Computed values

Within DFT-LDA, V_Sb[0] (site 2 of 2) in GeBi2Sb2Te7 (P3m1, #156) (relative to the pure elements, supercell of 36 atoms) (remark: doubtful: it includes the strain energy of another functional's geometry) is found to have a formation enthalpy of 2.24 eV.